* Fr2PI4Br [I4mm]: PBE0 single-crystal elastic constant C44 4.52 GPa, highest Γ-point phonon frequency of the simulation cell 378.9 1/cm, energy of mixing ΔE_mix (reference states: Fr₂PBr₅ and Fr₂PI₅, both in space group I4mm) 0.022 meV per atom, Hill-averaged Poisson ratio 0.267, polycrystalline P-wave velocity 1.601 km/s, speed of sound (shear waves, polycrystal) 0.903 km/s
* orthorhombic CdAs₂ (cadmium diarsenide) [Pna2₁]: rev-vdW-DF2 atomic volume 28.6 Å3/atom
* LuSc3S4F4 [I4mm], +2.25% biaxial strain in the (110) plane: WC theoretical energy band gap 0.63 eV
* tetragonal Sc₃Cu₃SiSe₈ [P4̄], biaxial ε∥ = -1.2%, (001) plane: DFT (r2SCAN) atomic volume 24.5 Å3/atom
* InSb3Se2Te4 [R3m]: r2SCAN+D3(BJ) atomic volume 30.5 Å3/atom
* tetragonal Ga₂MoVHf₂ [P4̄m2]: DFT (r2SCAN) atomic volume 17.0 Å3/atom
* CdB2GeO6 [R-3]: PET-OMat-S (machine-learned potential) single-crystal elastic constant C44 40.86 GPa, Hill-averaged Poisson ratio 0.303, polycrystalline P-wave velocity 6.754 km/s, speed of sound (shear waves, polycrystal) 3.587 km/s, θD^el 551.7 K
* Co3InAl2 [P4/mmm]: DFT-LDA heat of formation -0.42 eV per atom
* rhombohedral MnFeO₃ [R3̄]: DFT (PBEsol) atomic volume 9.4 Å3/atom
* tetragonal MoWCdSrO₈ [I4̄]: DFT (PBEsol) Hill shear modulus 23.54 GPa, E_Hill 64.60 GPa, single-crystal elastic constant C11 134.0 GPa, single-crystal elastic constant C12 67.84 GPa, single-crystal elastic constant C13 60.10 GPa
* tetragonal AgSbF₄ [P4/mmm]: DFT (PBEsol) (remark: without LO-TO splitting) highest optical phonon frequency at Γ 366 1/cm
* trigonal TiZrHfBa₃O₉ [P3m1], biaxial ε∥ = +2%, (0001) plane: vdW-DF2 atomic volume 15.4 Å3/atom